Computed values

According to r2SCAN+rVV10, a (110)-oriented surface of cubic As4 Ba4 Si1 (No. 218) (remark: perhaps lowered by a distortion) has a surface energy of 0.9 J/m².

At the r2SCAN+rVV10 level, orthorhombic Br1 In2 Li1 S3 (No. 46) shows a volume of 23 Å³ per atom.

According to HSE06, as a correction to r2SCAN+rVV10, a (110)-oriented surface of tetragonal ordered CuIn0.5Ga0.5Te2 (No. 82) has an ionisation energy by HSE06 of 5.16 eV and an electron affinity by HSE06 at the most stable face of 3.74 eV.

According to QSGW with the vertex, tetragonal Cs1 P3 Zn4 (No. 123) has a band gap by QSGW with the vertex of 1.20 eV and a least direct gap by QSGW with the vertex of 1.20 eV.

According to the study of adsorption in HSE06+D4 (starting from r2SCAN's structures), a (001)-oriented surface of tetragonal Hf2 Hg1 Mo1 (No. 123) has an adsorption energy of H by HSE06+D4 of -1.02 eV.

At the r2SCAN+U level, a (42-3)-oriented surface of monoclinic Ca3 Mn1 Ni4 O32 S8 (No. 12) shows a surface energy of 0.6 J/m².

At the r²SCAN level, NaCl-type magnesium selenide shows a volume of 20 Å³ per atom.

According to HSE06, dolomite-type SrSn(BO3)2 (R-3) has a computed band gap of 5.8 eV.

According to r2SCAN+rVV10, In2BiSb (I-42d) (remark: 75% if the elements aren't told apart) has a share of the equilibrium shape on its main form of face of 52 %.

According to r²SCAN, monoclinic Ba2SiS4 (barium orthothiosilicate) (No. 11) has a density of 3.74 g/cm³, an energy above competing phases of -41 meV/atom and a cohesive energy of 4.82 eV/atom. When Ba2SiS4 (orthorhombic, Pnma) is measured, the density is 3.93 g/cm³ (X-ray density).

At the PET-MAD, on structures that it relaxed and DFT didn't level, a (10-1)-oriented surface of monoclinic Co1 Cu2 O5 (No. 15) (remark: on (10−1), next to O) shows an energy of H2's fragments side by side by a learned potential, which relaxed the structures of -3.88 eV.

According to r²SCAN, a (001)-oriented surface of orthorhombic ordered Ta0.5Nb0.5 (No. 65) has a surface energy of 2.4 J/m².